First-principles data

Compound	Space group	System	Method	Result
Zr$_5$Pb$_3$	P6$_3$/mcm	(10$\bar{1}$0) facet	r²SCAN	electron work function 4.21 eV
In$_3$GaO$_6$	R$\bar{3}$	-	Boltzmann equation in r2SCAN	r2SCAN BTE coherent share of κ$_{lat}$ at 300 K 5.26 %; κ$_{ph}$ anisotropy ratio (max/min, 300 K, r2SCAN-BTE) 1.19; κ$_{lat}$ along the lowest-conductivity axis (T = 300 K, r²SCAN) 10.5 W/m-K; mean relative phonon linewidth at 300 K (BTE, r2SCAN) 1.96 %; directionally averaged lattice thermal conductivity κ$_L$ at 300 K from the r2SCAN phonon BTE 11.79 W/m-K